{"compound": "amorphous HfO2 film surface with an areal OH density of 6.7/nm²", "system": "reaction [C8H17O3P]H* + HfCp(NMe2)3 → [C8H17O3P]Hf(C5H5)(NMe2)2* + HNMe2 (HfCp(NMe2)3 = (cyclopentadienyl)tris(dimethylamido)hafnium) at a full inhibitor layer of octylphosphonic acid (bound by OctPO3H2 + OH* → PC8H17O3* + H* + H2O; 5.0 per nm²), 1.19 nm² cell, gas at 10 Pa", "method": "transition-state theory on optB88-vdW//r2SCAN+rVV10", "remark": "not checked against measurements; from a constrained structure, not a true saddle; one patch of a glass that a learned potential made; the final products' energy is unknown; the reference layer relaxed to a lower form; with estimated vibrations", "log10 of the net turnover frequency in s⁻¹ at 150 °C, neglecting competing reactions": -92.6, "log10 of the net turnover frequency in s⁻¹ at 250 °C, neglecting competing reactions": -76.3, "log10 of the net turnover frequency in s⁻¹ at 350 °C, neglecting competing reactions": -65.2}
{"compound": "clean copper (111) surface", "system": "reaction Ru(tmm)(CO)3 → Ru(tmm)(CO)2* + CO* (Ru(tmm)(CO)3 = tricarbonyl(trimethylenemethane)ruthenium) at a full inhibitor layer of imidazole (bound by imidazole → C3H3N2* + ½ H2; 6.1 per nm²), 1.48 nm² cell, gas at 10 Pa", "method": "transition-state theory on r2SCAN+rVV10", "remark": "not checked against measurements; a higher saddle may lie on the way; a product has no bond to the surface, and might desorb; a surface atom is drawn up, over an unknown barrier; from a constrained structure, not a true saddle; the product can fall back, so it assumes a further step that takes 1 s; with estimated vibrations", "log10 of the net turnover frequency in s⁻¹ at 150 °C, neglecting competing reactions": -32.0, "log10 of the net turnover frequency in s⁻¹ at 250 °C, neglecting competing reactions": -28.4, "log10 of the net turnover frequency in s⁻¹ at 350 °C, neglecting competing reactions": -25.9}
{"compound": "clean tungsten (110) surface", "system": "reaction [C4H9S]* + W(CO)6 → [C4H9S]W(CO)5* + CO at a full inhibitor layer of butanethiol (bound by BuSH → C4H9S* + ½ H2; 6.1 per nm²), 1.48 nm² cell, gas at 10 Pa", "method": "transition-state theory on rev-vdW-DF2//r2SCAN+rVV10", "remark": "not checked against measurements; a higher saddle may lie on the way; from a constrained structure, not a true saddle; other bonds change too; the true top may be higher; with estimated vibrations", "log10 of the net turnover frequency in s⁻¹ at 150 °C, neglecting competing reactions": -42.6, "log10 of the net turnover frequency in s⁻¹ at 250 °C, neglecting competing reactions": -35.3, "log10 of the net turnover frequency in s⁻¹ at 350 °C, neglecting competing reactions": -30.2}
{"compound": "clean ruthenium (0001) surface", "system": "reaction [C7H7N]H* + Ru(EtCp)2 → [C7H7N]Ru(EtCp)* + EtCpH (Ru(EtCp)2 = bis(ethylcyclopentadienyl)ruthenium) at a full inhibitor layer of p-toluidine (bound by toluidine → C7H8N* + ½ H2; 1.9 per nm²), 1.57 nm² cell, gas at 10 Pa", "method": "transition-state theory on r2SCAN+rVV10", "remark": "not checked against measurements; with estimated vibrations", "log10 of the net turnover frequency in s⁻¹ at 150 °C, neglecting competing reactions": -25.3, "log10 of the net turnover frequency in s⁻¹ at 250 °C, neglecting competing reactions": -20.8, "log10 of the net turnover frequency in s⁻¹ at 350 °C, neglecting competing reactions": -17.7}